{"compound": "amorphous SiBCN with 8 at.% H (Si28B24N54C8H10 model)", "system": "reaction Si-C + H2O → Si-OH + H-C of one molecule with one Si-C bond, at one 1.81 Å bond picked as typical, with the attacked Si bonded to 2 N and 2 C, and the leaving C to 2 B and 2 Si at angles of 81°, 104° and 132° to the bond", "method": "r2SCAN on r2SCAN+rVV10 geometries", "remark": "the same calculation in r2SCAN+rVV10 missed its lab check on reaction energies; the glass is a bond-switching model; other bonds change too; this glass's gap and easiest reactions may be those of defects; the attacked bond doesn't fully break", "E(product) − E(empty glass) − E(free molecule) [eV]": 2.37}
{"compound": "a free-standing (100) film of 4 cation layers cut from anatase (I41/amd) TiO2", "system": "bare", "method": "PBEsol on r2SCAN+rVV10 geometries", "remark": "not checked against measurements; these methods wrongly put other TiO2 phases below rutile", "energy relative to bulk rutile (P42/mnm) [meV per cation]": 291.1, "total energy of the uncleaved crystal relative to that of bulk rutile (space group P42/mnm) [meV per cation]": -63.4}
{"compound": "substitutional Co on Al sites at the Σ3 (111)[1-10] STGB in CsCl-structured RuAl", "system": "1.62 solute atoms per nm²", "method": "r2SCAN + Landauer transport", "remark": "this method missed its lab check on pure metals' clean boundaries; what a magnetic solute adds depends strongly on the functional; may not be converged", "specific resistance, ↑ spin channel only [fΩ m²]": 3.76, "spin-down RA product [fΩ m²]": 3.67}
{"compound": "bare Co(0001)", "system": "ordered monolayer of the carboxylic acid C12H24O2 (R-COOH → RCOO* + ½ H2, R = undecyl), 5.44 molecules per nm², 2 per cell", "method": "optB88-vdW on rev-vdW-DF2 geometries", "remark": "not checked against measurements", "per-molecule reaction energy ΔEr (from the uncoated surface and gaseous reactant, ΔEr < 0 favorable) [eV]": -2.34}
{"compound": "dissociation of an isolated HfF4(PH3) molecule into HfF3(PH3) and F⁻ upon capture of a free electron", "method": "PBE0-D3(BJ)//ωB97X-D3(BJ)", "remark": "not checked against measurements", "thermochemical reaction threshold ΔE(0 K) [eV]": 3.55}
{"compound": "CH3(a) → CH2(a) + H(a) step on the C49-TiSi2(021) slab terminated by Si (bulk cell with a < c < b)", "method": "rev-vdW-DF2", "d(C–H) at the transition state for the bond being cleaved [Å]": 1.79, "rigid-slab imaginary frequency at the first-order saddle point, given as a positive number [1/cm]": 566, "Bader charge on the adsorbate in the transition state (net) [e]": -1.29, "zero-point energy correction to the forward activation energy [eV]": -0.16}
{"compound": "aqueous SiH-Si across the dimer of a nine-atom cage cut from Si(100) and capped with H", "system": "before any attack on the bond shown by the dash", "method": "ωB97M-V/SMD//B3LYP-D4", "Si-Si WBO (bond to leaving group)": 0.98, "partial charge on the central Si from IAO population analysis [e]": 0.05, "leaving-silicon IAO charge [e]": 0.04, "HOMO level [eV]": -8.945, "LUMO energy (may be a diffuse state) [eV]": 0.280}
{"compound": "orthorhombic Hf0.5Zr0.5O2(100) on amorphous SiO2", "system": "Si atom (bonded to 3 O at 1.62 Å and 1 Si at 2.41 Å; 1.3 Å from the defect's centre; 3.1 Å into the amorphous SiO2 from the interface) at an O vacancy (charge 0; 2.1 Å into the amorphous SiO2 from the interface) in a stack", "method": "hybrid DFT (HSE06)", "remark": "one small model of the interface; the alloy is an ordered stand-in", "ground-state intrinsic atomic orbital (IAO) charge on the silicon atom [e]": 1.45}
{"compound": "H at the (20-21)[1-210] symmetric tilt grain boundary in hcp Ru", "system": "most stable interstitial site, one solute atom per 0.72 nm²", "method": "DFT (r2SCAN)", "remark": "this method missed its lab check", "segregation energy relative to an interstitial site in bulk Ru (negative = favorable segregation) [eV]": -0.25}
{"compound": "Ir(111)-(2×2) with 0.25 ML of O in fcc sites", "system": "Co atom (bonded to 7 C, and to 2 Ir of the surface) of intact adsorbed CoCp(CO)2, coverage 0.98 per nm²", "method": "PBEsol ΔSCF on r2SCAN+rVV10 geometries", "remark": "its lab check passed, but had no case like this; partly dissociated, with a bond stretched by over 18%; its calibration, in a metal, may not carry over; at best metastable, as a reacted form is lower; a bond of the surface opens; less sure for a transition metal in a compound", "Fermi-referenced Co 2p3/2 XPS binding energy calibrated to a single measured peak [eV]": 778.77}
{"compound": "product complex for the gas-phase ligand-exchange reaction GeCl4 + AlH(CH3)2 → GeHCl3 + Al(CH3)2Cl", "system": "singlet", "method": "ωB97X-D3(BJ)", "r_Al–Cl (bond formed during the reaction) [Å]": 2.15, "Mayer bond order of the new Al–Cl bond made by the reaction": 0.98}
{"compound": "anatase cell of 8 TiO2 units in which vanadium replaces 2 of the titanium atoms and nitrogen replaces 2 of the oxygen atoms", "system": "lowest arrangement found, stress-free, space group P21, the ideal anatase cell's axes a ≤ b", "method": "DFT (LDA)", "remark": "the same calculation in r2SCAN+rVV10 missed its lab check; the cell is polar, so this may be a frozen ferroelectric's response", "soft-mode wavenumber along a [1/cm]": 264, "soft-mode frequency along the b axis [1/cm]": 264, "soft-mode frequency ωs in the c direction [1/cm]": 292, "soft-mode share of the a-axis lattice permittivity": 0.13, "soft-mode share of the b-axis lattice permittivity": 0.13, "soft-mode fraction of the ionic dielectric tensor component ε_ion,cc": 0.44}
{"compound": "amorphous SiO2 with 4.1 OH per nm²", "system": "reaction O-[C8H11O2Si]* + HfCl4 → O-HfCl3* + [C8H11O2Si]Cl at a full inhibitor layer of trimethoxy(phenyl)silane (bound by SiPh(OMe)3 + H* → SiC8H11O2* + CH4O; 2.1 per nm²), less one molecule per cell,, 1.45 nm² cell", "method": "HSE06-D3(BJ)//r2SCAN+rVV10", "remark": "not checked against measurements; one patch of a glass that a learned potential made; the reference layer relaxed to a lower form; the slab has a lower form", "ETS relative to the separated reactants [eV]": 0.95, "activation barrier from the adsorbed state [eV]": 2.45, "adsorbed-product state energy with respect to the isolated reactants [eV]": -0.03, "overall reaction energy, separated reactants to separated products [eV]": 1.15}
{"compound": "fluorinated β-Ga2O3(010) with 11.6×10¹⁴ F/cm²", "system": "top Ga atom (originally bonded to 3 F and 2 O) carrying 1 PEt3, 1.37 nm² cell", "method": "r2SCAN+rVV10", "remark": "the surface is metastable, as it has a lower form", "Bader charge of the Ga atom [e]": 1.79, "overall QTAIM (Bader) charge of the ligands [e]": 0.55, "Δz(Ga), outward positive [Å]": 0.21, "shortest Ga–surface bond length [Å]": 1.86, "number of remaining Ga–surface bonds": 4}
{"compound": "InGaZnO4 in the amorphous phase", "system": "In atom (with a share of the trapped electrons; neighbours O at 2.18, 2.27, 2.35 and 2.41 Å; nearest metal Zn at 2.74 Å; 1.62 Å from the defect) at an O vacancy (charge 0; the missing O was bonded to 1 In and 3 Zn; nearest metals In at 1.6 Å, Zn at 1.8 Å, Zn at 2.2 Å, Zn at 2.6 Å and In at 3.2 Å)", "method": "r2SCAN ΔSCF", "remark": "not checked against measurements; a learned potential made the glass", "ΔBE(In 3d) relative to the In mean in the defect-free film [eV]": -0.40}
{"compound": "dimolybdenum nitride", "space_group": "I4_1/amd", "system": "isolated [001] nanowire with a diameter of 0.48 nm, made, 12 atoms per repeat, as Mo8N4", "method": "RPBE on rescaled r2SCAN geometries", "remark": "not checked against measurements", "E − E_bulk per atom at 0 K [eV atom⁻¹]": 1.310, "excess energy normalized by the nominal surface area at 0 K [J/m2]": 2.08}